r2SCAN+rVV10 gives the (0001) surface of TlBiMn2O6 (R3) a surface energy per unit area of 0.35 J/m².
DFT-r2SCAN predicts that the (012) surface of MnP-type nickel monosilicide (Pnma) (non-spin-polarized) has a surface energy per unit area of 1.81 J/m².
DFT-r2SCAN gives the (221) surface of L12 LaSn3 (Pm-3m) a surface energy per unit area of 0.59 J/m².
DFT-r2SCAN gives the (221) surface of MoAl6InAg8F32 (P-1) a surface energy per unit area of 0.51 J/m².
r2SCAN+rVV10 predicts that the (011) surface of VTaO4 (P2/c) has a surface energy per unit area of 1.54 J/m².
DFT-r2SCAN predicts that the (021) surface of AgLu7Ge4O20 (P1) has a surface energy per unit area of 1.10 J/m².
DFT-r2SCAN gives the (001) surface of MoTaN (P4/nmm) a surface energy per unit area of 1.43 J/m².
r2SCAN+U predicts that the (100) surface of KNiBO3 (P213) has a surface energy per unit area of 0.57 J/m².
DFT-r2SCAN predicts that the (110) surface of Cu3O4 (P-1) has a surface energy per unit area of 0.72 J/m².
r2SCAN+rVV10 predicts that the (331) surface of Sc8K7SbSe18 (C2/m) has a surface energy per unit area of 0.43 J/m².
DFT-r2SCAN predicts that the (103) surface of ThCo2PrLaSrO8 (P4mm) (remark: may be polar) has a surface energy per unit area of 0.92 J/m².
DFT-r2SCAN gives the (211) surface of Rh4Tm3Ge13 (Pm-3n) a surface energy per unit area of 1.02 J/m².